DFT results

| compound | system | functional | remark | segregation energy at the most stable site, relative to an interstitial site in bulk Si (negative = favorable segregation) [eV] |
|---|---|---|---|---|
| interstitial Cu at the Σ7 (321)[-111] symmetric tilt grain boundary in diamond-cubic Si | charge +1, one solute atom per 1.66 nm² | GGA-PBEsol | not checked against measurements; no finite-size charge correction | -0.36 |